| Compound | Symmetry | System | Method | Remark | Density of states N(E) averaged over approximately EF ± 0.2 eV [states/eV per atom] | Electron spin polarization in an energy window around EF [%] | Maximum local spin moment [Bohr magnetons] |
|---|---|---|---|---|---|---|---|
| CuMnAs | P4/nmm | (100) surface, 7.1 Å film | DFT (PBEsol) | not the ground state | 0.616 | -8.09 | 3.099 |